Calculated properties

At the r2SCAN ΔSCF on r2SCAN+rVV10 geometries level, a surface Ir atom (bonded to 9 Ir, and to C and W of the adsorbate; 0.2 Å above the adsorbate-free surface's top heavy atom; one of 2 alike) beside the adsorbed product of the step W(CO)6 → W(CO)5* + CO* on bare Ir(111) (coverage 0.98 per nm²) (remark: its lab check passed, but had no case like this; the product may have lower forms) shows an Ir 4f7/2 BE (vs. E$_{F}$, one-point calibration to experiment) of 60.61 eV, an Ir 4f7/2 chemical shift referenced to the substrate's own Ir 4f7/2 line of -0.20 eV, an initial-state Ir 4f7/2 chemical shift referenced to the substrate signal of -0.38 eV and a final-state relaxation term in BE(Ir 4f7/2) − BE(substrate Ir 4f7/2) of 0.18 eV.